First-principles data

Calculations on gaseous Sb(vinyl) (name: vinylantimony) with ωB97M-V//ωB97X-D3(BJ) yield a Sb-centred 5p character of the orbital holding the additional electron in the structurally relaxed anion of 88 %, a C-centred 2p character of the orbital holding the additional electron in the structurally relaxed anion of 11 % and an RMS orbital radius of the additional electron in the relaxed negative ion of 2.1 Å.
With ωB97M-V//ωB97X-D3(BJ), we obtain for gaseous SbBr2(NH2) (name: amidodibromoantimony) a Sb-centred 5p character of the orbital holding the additional electron in the structurally relaxed anion of 75 %, a Br-centred 4p character of the orbital holding the additional electron in the structurally relaxed anion of 11 %, a N-centred 2p character of the orbital holding the additional electron in the structurally relaxed anion of 10 % and an RMS orbital radius of the additional electron in the relaxed negative ion of 2.0 Å.